Calculated properties

pristine (110) facet of Ta, ordered monolayer of the thiol C4H10S (R-SH → RS* + ½ H2, R = butyl), 1-molecule cell, 4.35 molecules/nm² / rev-vdW-DF2 (remark: this kind of calculation missed its lab check; such tilts were far too large) / tilt of the tails from the surface normal 42 degrees
gaseous ZrClI, name: chloroiodozirconium / B2GP-PLYP-D3(BJ)//ωB97X-D3(BJ) (remark: not checked against measurements; a ground state's spin is unsure; probably a little low, as the bonds to iodine come out too short) / anion vertical detachment energy 1.54 eV